Calculated properties

- gaseous AlFCl, name: chlorofluoroaluminium: G0W0@ωB97X-D3(BJ)//ωB97X-D3(BJ) (remark: not checked against measurements) ionisation energy of occupied level 7, counted from the highest, degenerate levels grouped 25.3 eV, ionisation energy of occupied level 8, counted from the highest, degenerate levels grouped 36.1 eV